r²SCAN-D4//ωB97X-D3(BJ) run on gas-phase dissociative ionization e⁻ + SiF(NMe2) → Si(NMe2)⁺ + F + 2 e⁻ (remark: not checked against measurements) finished: thermochemical threshold energy at 0 K = 12.80 eV
r²SCAN-D4//ωB97X-D3(BJ) run on dissociative attachment process e + RuOBr2 → Br⁻ + RuOBr in the gas phase (remark: not checked against measurements; a ground state's spin is unsure) finished: thermochemical threshold energy at 0 K = -0.19 eV
PBE0-D3(BJ)//ωB97X-D3(BJ) run on gas-phase reaction e + CCl4 → CCl3 + Cl⁺ + 2e finished: thermochemical threshold energy at 0 K = 15.74 eV
r²SCAN-D4//ωB97X-D3(BJ) run on gas-phase dissociative ionization e⁻ + Zn(NEtMe)2 → Zn(NEtMe) + NEtMe⁺ (rearranged) + 2 e⁻ (remark: not checked against measurements) finished: thermochemical threshold energy at 0 K = 8.20 eV
r²SCAN-D4//ωB97X-D3(BJ) run on gas-phase dissociative ionization e⁻ + ZnPh → Zn + Ph⁺ + 2 e⁻ (remark: not checked against measurements) finished: thermochemical threshold energy at 0 K = 9.30 eV
CCSD(T)//ωB97X-D3(BJ) run on gas-phase electron–AsOBr2 collision process yielding the AsOBr⁺ fragment ion, a neutral Br atom and 2 free electrons (remark: not checked against measurements) finished: thermochemical threshold energy at 0 K = 11.26 eV
r²SCAN-D4//ωB97X-D3(BJ) run on the gas-phase ion-pair formation e⁻ + Si(vinyl)F → Si(vinyl)⁺ + F⁻ + e⁻ (remark: not checked against measurements) finished: thermochemical threshold energy at 0 K = 9.78 eV
PBE0-D3(BJ)//ωB97X-D3(BJ) run on gas-phase dissociative ionization e⁻ + TaEt → Ta⁺ + C2H5 + 2 e⁻ (remark: not checked against measurements; an atom's spin-orbit lowering may be too small) finished: thermochemical threshold energy at 0 K = 9.73 eV
B2GP-PLYP-D3(BJ)//ωB97X-D3(BJ) run on gas-phase dissociative ionization e⁻ + WO2(OH)(OtBu) → WO(OH)(OtBu)⁺ + O + 2 e⁻ (remark: not checked against measurements) finished: thermochemical threshold energy at 0 K = 14.31 eV
CCSD(T)//ωB97X-D3(BJ) run on gas-phase ion-pair formation e⁻ + EtCp → C5H4⁻ (SMILES [C]1C=CC=C1) + C2H5⁺ + e⁻, parent molecule: ethylcyclopentadienyl radical (remark: not checked against measurements) finished: thermochemical threshold energy at 0 K = 10.76 eV
ωB97M-V//ωB97X-D3(BJ) run on the gas-phase ion-pair formation e⁻ + ZrCl2(OMe) → ZrCl(OMe)⁺ + Cl⁻ + e⁻ (remark: not checked against measurements) finished: thermochemical threshold energy at 0 K = 8.23 eV
CCSD(T)//ωB97X-D3(BJ) run on the gas-phase dissociative electron attachment e⁻ + Y(OH) → Y + OH⁻ (remark: not checked against measurements; an atom's spin-orbit lowering may be too small) finished: thermochemical threshold energy at 0 K = 3.96 eV